DFT results

ordered MoS0.5SeTe0.5 in #156, ordering with P3m1 symmetry, 23% of pairs unlike; DFT-LDA (remark: doubtful: it includes the strain energy of another functional's geometry); energy relative to the P3m1 order with 8% unlike pairs -2.327 meV/atom